* Al3 Ga5 Se5 Te3 in P3m1: TASK theoretical maximum gap around the Fermi energy 1.216 eV, theoretical occupied-unoccupied gap 1.216 eV
* Nb1 Ti2 Zn1 in P4/mmm, Ta-on-Nb substitution, 1 in 8: r²SCAN unit-cell parameter a 4.057 Å, lattice parameter c 3.950 Å, average nearest-neighbor distance at the 12-coordinate dopant site 2.840 Å, relative change in mean atomic volume -0.034 %
* Ca4Au5In in P4/mmm: PBEsol (remark: without LO-TO splitting) highest-frequency Γ mode without LO–TO splitting 205 cm-1
* Ag9 Au1 Sn4 in P1, middle pair: HSE06 (remark: doubtful: it includes the strain energy of another functional's geometry) pair interaction energy E_int (negative values indicate attraction) -0.005 eV
* Cs2MoOCl5 in I4mm, (100) surface, 14.3 Å film: HSE06 theoretical Eg 2.62 eV
* Co6 Ir1 Ta1 in P4/mmm: r²SCAN+rVV10 average DOS within approximately ±0.4 eV of the Fermi level 0.859 states/eV per atom, DOS spin polarization near EF -52.76 %, largest on-site spin moment 1.852 μ_B
* Cl2 Ti1 in Fmm2, free-standing 2D crystal, 4 layers: MS1 theoretical Eg 0.95 eV
* PtPbAsO6 in P312: HSE06 average DOS within approximately ±0.4 eV of the Fermi level 0.229 states/eV per atom
* Ag3 As1 S4 in Pmn2_1: r²SCAN electron effective mass 0.17 m_e
* SnGe in P-4m2, P substituting for Ge (next to 2 Ge and 2 Sn), 1 in 16: r²SCAN+rVV10+SOC average DOS within approximately ±0.4 eV of the Fermi level 0.136 states/eV per atom
* Bi2S2Se in Immm, As substituting for Se, 20% As: r²SCAN net μ_spin per cell 0.998 μ_B, largest on-site spin moment 0.387 μ_B
* Mg1 Se1 Te2 Zn2 in P3m1, neutral Zn-on-Te antisite (next to 3 Mg and 1 Zn), 24-atom cell: HSE06 theoretical maximum gap around the Fermi energy 0.762 eV, theoretical occupied-unoccupied gap 0.438 eV